With r2SCAN with independent particles and HSE06's gap, at 589 nm, we obtain for Be<sub>2</sub>Ba<sub>7</sub>O<sub>6</sub>Te<sub>3</sub> [R-3m, #166] a birefringence at 589 nm, if that lies below the direct gap of 0.033 and a refractive index at 589 nm, if that lies below the direct gap of 2.16.